Calculated properties

Q: What does r²SCAN give for SrNiZnGe2 (space group I-4m2, No. 119)?
A: The absorption cross section per unit volume of a small sphere in water from 400 to 700 nm is 14 μm²/μm³ and the absorption cross section per unit volume of a small sphere in water from 700 to 1350 nm is 11 μm²/μm³.